* RbBiO₂ [#15]: r²SCAN+rVV10 theoretical density 6.62 g/cm³, E_coh per atom 3.78 eV/atom
* TlCaI₃ [#161]: PBE theoretical density 4.62 g/cm³, formation energy with respect to competing phases 30 meV per atom, E_coh per atom 2.80 eV/atom
* K₂NaAlP₂ [#72]: HSEsol computed min. direct gap 2.67 eV, theoretical density 2.14 g/cm³, formation energy with respect to competing phases -59 meV per atom; vs experimental value: K2NaAlP2 (phase not stated): density 2.1 g/cm³ (orthorhombic, X-ray density)
* HgSeS2 [C2]: r²SCAN+rVV10 first-step O₂ uptake by mass 18.6 %
* CeInGaH [#156]: r2SCAN theoretical density 6.83 g/cm³, formation energy with respect to competing phases 83 meV per atom, E_coh per atom 3.40 eV/atom, D(EF) 0.05 per eV per atom
* Tl₂GaF₅ [#11]: PBE magnetic moment 0.0 Bohr magnetons per atom
* CaHf₂SnO₆ [#31]: PBE theoretical density 7.48 g/cm³, formation energy with respect to competing phases 69 meV per atom, E_coh per atom 6.56 eV/atom
* Mn₅Se₆ [#166]: r2SCAN V/N 21 Å³ per atom
* Ca₇YIr₂ [#8]: PBE magnetic moment 0.0 Bohr magnetons per atom
* Sr₂MnZrO₆ [#225]: r2SCAN μ_0M (r2SCAN) 0.00 T
* Rb₃WN₃ [#12]: PBE theoretical density 4.87 g/cm³, formation energy with respect to competing phases 57 meV per atom, E_coh per atom 4.11 eV/atom
* K₆VSbTe₃ [#186]: r2SCAN V/N 40 Å³ per atom